Calculated properties

When Ti4NiP (P4/mcc) (-1.5% biaxial strain in the (100) plane) is calculated with PBEsol, the c-axis length is 4.812 Å, the ρ_calc is 5.509 g/cm3, the mean nearest-neighbour distance is 2.486 Å, the shortest center-to-vertex distance in the Ni coordination polyhedron is 2.406 Å and the distance from nickel to the furthest atom in its first coordination sphere is 2.562 Å.